DFT results

As2In8P5Sb (Amm2, #38), V_In^{×} (site 2 of 4), 32-atom cell, from the pure elements | HSE06 (remark: doubtful: it includes the strain energy of another functional's geometry) | defect formation enthalpy ΔH_f 3.11 eV
Co4Fe2GeSi3 (Pmm2, #25) | PBEsol | cell volume per atom 11.6 Å³/atom
MgCd2SSe2 (Cmc21) | TASK | conduction-band effective mass 0.24 mₑ
Mg4NiO5 (C2/m), Fe substituting for Ni, 1 in 5 | r2SCAN | calculated widest DOS gap near the Fermi level E_F 1.513 eV | calculated electronic gap between occupied and empty levels 0.717 eV
NiSn2(010) surface (Pnma, #62), 4.0 Å film | LDA | calculated E_g 0.00 eV
B20 AlPt | HSE06 | density of states N(E) averaged over approximately E_F ± 0.4 eV 0.178 states/eV per atom
Cd2Hg2SeTe3 (Pm, #6), Mn_Cd (next to 1 Se and 3 Te), 1 in 8 | WC (remark: doubtful: the moment doesn't fit the electron count, so bands are partly filled on this k-mesh) | total spin magnetic moment of the cell 4.889 μ_B | largest atomic spin magnetic moment 4.568 μ_B
AgGa2LiS4 (I-4, #82) | PET-OMAD-S+D3(BJ) (machine-learned potential) | arithmetic mean of the Voigt and Reuss shear moduli 20.90 GPa | polycrystalline Young's modulus (Hill) 56.24 GPa | C11 80.26 GPa | C12 51.55 GPa | C13 52.16 GPa | C33 73.95 GPa
Cu4GeSi (Imma, #74) | PBEsol | density of states N(E) averaged over approximately E_F ± 0.4 eV 0.327 states/eV per atom | E_mix (ref. Cu2Ge and Cu2Si, both P4/nmm) 4.956 meV atom⁻¹
Al2SeSi(110) surface (I-42d, #122), 4.0 Å film | r2SCAN+D3(BJ) | ionization potential 5.44 eV
Sc3Al2N5 (R-3m), C substituting for N (site 3 of 3), 1 in 20 | TPSS (remark: doubtful: it includes the strain energy of another functional's geometry) | substitution energy E_sub 3.82 eV
plutonium dodecaboride (PuB12) (Fm-3m, #225), (001)-oriented surface, 11.1 Å film | PBEsol+SOC | net magnetic moment μ 0.33 μB/atom